Simulation summary

r2SCAN+rVV10 gives K$_2$Ag$_2$SnSe$_4$ (P2/c, #13) a formation energy of -0.75 eV per atom.
DFT (r2SCAN) gives Y$_3$VO$_6$ (R$\bar{3}$, #148) (remark: the magnetic order is undecided) a largest atomic moment of 1.58 μB, a magnetisation of 0.17 T and a lead of parallel spins over the best other order of 0.0 meV per magnetic atom.
r2SCAN+rVV10 gives the (11$\bar{2}$0) BiSb surface (R3m, #160) a surface energy of 0.66 J/m².
r2SCAN+rVV10 predicts that Zn$_5$TeSe$_4$ (I$\bar{4}$m2, #119) has a formation energy of -0.76 eV per atom.
DFT (r2SCAN) predicts that double perovskite Ba$_2$NiMoO$_6$ (Fm$\bar{3}$m, #225) has a formation energy of -2.52 eV per atom.
r2SCAN+rVV10 predicts that the (123) scheelite-type LiBiF$_4$ surface has a surface energy of 0.59 J/m².
DFT (r2SCAN) predicts that LaMn$_6$Ge$_6$ (Cmmm, #65) has a volume of 16.6 Å³ per atom.
a learned potential, quasi-harmonic to first order, on a structure that the potential relaxed and DFT didn't predicts that GaAl$_2$N$_3$ (Cmc2$_1$, #36) has a mean linear thermal expansion at 300 K by a learned potential of 3.2 10⁻⁶/K, a mean linear thermal expansion from 300 to 1000 K by a learned potential of 5.0 10⁻⁶/K, a mean Grüneisen parameter at 300 K by a learned potential of 0.81, a thermal pressure coefficient at 300 K by a learned potential of 1.96 MPa/K, a thermal expansion along a at 300 K by a learned potential of 3.4 10⁻⁶/K and a thermal expansion along b at 300 K by a learned potential of 3.4 10⁻⁶/K.
DFT (r2SCAN) gives Cu3PSe4 (I-42m) a formation energy of -0.20 eV per atom.
DFT (r2SCAN) predicts that Th$_3$NiSi$_2$ (Pnma, #62) has a formation energy of -0.68 eV per atom.
HSEsol gives Cu$_2$MgSnS$_4$ (I$\bar{4}$2m, #121) a calculated least direct gap of 1.59 eV, a calculated band gap with spin-orbit coupling of 1.58 eV, a density of 4.08 g/cm³ and an energy above competing phases of 1 meV/atom. In the lab, it shows a band gap of 1.6 eV.
r2SCAN+rVV10 predicts that BaCaP4O12 (P21/c) has a magnetic moment of 0.00 μB per atom.